Calculated properties

crystal; space group; system; experiment; theory; remark; result
BaCu2AsP; I4mm; -; -; rSCAN; -; density of states within about 0.2 eV of the Fermi level 0.491 states/eV per atom
barium indium phosphide BaIn₂P₂; P6₃/mmc; -; -; GGA-PBEsol; doubtful: the gap is so narrow that the bands may be crossed or inverted; computed smallest direct gap 0.137 eV
AlSb (aluminum antimonide); P6₃/mmc; biaxially strained by +2% in the (0001) plane; -; HSE06 hybrid DFT; -; "density of states within about 0.2 eV of the Fermi level 0.282 states/eV per atom; mean Fermi velocity 8.636 10⁵ m/s; mean in-plane stress, positive in tension 1.333 GPa"
MoSi; Cmcm; -; -; r2SCAN meta-GGA; -; "electron-phonon coupling constant λ 0.244; electrons' mean free path at 300 K 8.690 nm"
AsCl₄P₃Te₄; P3m1; -; -; GLLB-SC; -; mean electron mass 0.25 electron masses
NbTiMo4; Cmmm; -; -; HSE06 hybrid DFT; -; lowest optical phonon at the zone centre (negative if imaginary) 197.2 cm⁻¹
C₅Mo₂Si₂Ti; R3m; -; -; GGA-PBEsol; -; energy of formation 0.10 eV per atom
phenacite-type germanium nitride; -; biaxially strained by -3% in the (10-10) plane; -; GGA-PBEsol; -; "energy relative to the unstrained cell 24.75 meV/atom; mean in-plane stress, positive in tension -10.96 GPa"
S₂Se₄SiSn₂; P3m1; -; -; HSE06+D3(BJ); -; mean electron mass 0.48 electron masses
Ge₂Mo₃SiV₃; P-62m; -; -; GGA-PBEsol; -; resistivity at 300 K 103.6 μΩ cm
calcium nickel ruthenium germanide CaNiRuGe₂; I-4m2; -; -; GGA-PBEsol; -; bulk modulus 111 GPa
Na2Au2Ba2Te3Se; P1; -; -; r2SCAN meta-GGA; -; "mean electronic relative permittivity 5.534; long-wavelength refractive index (mean over directions) 2.353"
Ga₂In₂S₂SeTe; Cm; -; -; r2SCAN+D3(BJ); -; "density 4.850 g/cm³; mean distance to the nearest neighbour 2.447 Å; lattice constant a 16.87 Å; lattice constant b 3.889 Å; lattice constant c 6.713 Å; β of the conventional cell 95.83 °"
As₂In₄NP; P-4m2; -; -; PBE0-1/3; doubtful: the run may have ended in a false, metastable or unconverged electronic or spin state; computed band gap 0.65 eV
HfSeTe; P3m1; pressure: 4.5 GPa; -; r2SCAN+rVV10; -; "density of states within about 0.2 eV of the Fermi level 0.166 states/eV per atom; mean Fermi velocity 3.836 10⁵ m/s"
yttrium scandium indium nitride YScIn₂N₄; P2/m; +2.4% biaxial strain parallel to (001), zero out-of-plane strain; -; r2SCAN0; -; computed band gap 3.41 eV
Al₂SSe₃Tl₂; P3m1; biaxially strained by -1% in the (0001) plane; -; r2SCAN+SOC; -; "energy relative to the unstrained cell 1.809 meV/atom; mean in-plane stress, positive in tension -1.277 GPa"
LaSi2; P6/mmm; -; LaSi2 (I41/amd): formation enthalpy -183 kJ/mol (298 K); DFT-LDA; -; energy of formation -0.69 eV per atom
scandium oxide Sc₆O; P-31m; -; -; TPSS; -; density of states within about 0.2 eV of the Fermi level 1.483 states/eV per atom
lanthanum platinum phosphide LaPtP; I4₁md; -; -; GGA-PBEsol; -; "lowest optical phonon at the zone centre (negative if imaginary) 73.28 cm⁻¹; resistivity from phonons at 300 K (in the basal plane) 69.73 μΩ cm; resistivity from phonons at 300 K (along c) 157.5 μΩ cm; electron-phonon coupling constant λ 0.494; electrons' mean free path at 300 K 3.198 nm"
CuFSrTe; P4/nmm; uniaxial [100] strain of +1.2%; -; r2SCAN meta-GGA; -; "mean electronic relative permittivity 6.044; long-wavelength refractive index (mean over directions) 2.458"
CHf₂Sn MAX phase; -; sheared by +2.25% between the [1-100] and [0001] axes; -; GGA-PBEsol; without LO-TO splitting; top optical phonon 604 cm⁻¹
scandium palladium copper germanide ScPdCuGe₂; I-4m2; -3.6% biaxial strain parallel to (001), zero out-of-plane strain; -; r2SCAN meta-GGA; -; lowest optical phonon at the zone centre (negative if imaginary) 112.9 cm⁻¹
silver rhodium telluride AgRhTe₂; R-3m; -; -; r2SCAN meta-GGA; -; volume 27.4 Å³ per atom
Ti-Sn compound Ti₃Sn; Pm-3m; biaxially strained by -0.8% in the (001) plane; -; GGA-PBEsol; without LO-TO splitting; top optical phonon 253 cm⁻¹
AsB₂P; P3m1; (4,4) superlattice; -; DD-RSH-CAM; -; computed band gap 1.43 eV
scandium indium aluminum nitride Sc₃InAl₂N₆; P3m1; -; -; PET-OMAD-S (machine-learned potential); without LO-TO splitting; top optical phonon 685 cm⁻¹
tin bismuth selenide SnBi₄Se₇; P-3m1; -; -; rVV10; -; computed band gap 0.16 eV
Mg-Ga-Sn compound Mg₄GaSn; P4/mmm; -; -; vdW-DF2; -; density of states within about 0.2 eV of the Fermi level 0.370 states/eV per atom
Pd4CuGaP; P4/mmm; -; -; GGA-PBEsol; -; bulk modulus 184 GPa
BiP₄Sb₃Te₄; P1; -; -; vdW-DF-cx; doubtful: the gap is so narrow that the bands may be inverted; mean electron mass 0.43 electron masses
SrNiF6; R-3; on the lattice of CaNiF6; -; GGA-PBEsol; -; "lowest optical phonon at the zone centre (negative if imaginary) 104.7 cm⁻¹; mean electronic relative permittivity 3.205; long-wavelength refractive index (mean over directions) 1.790"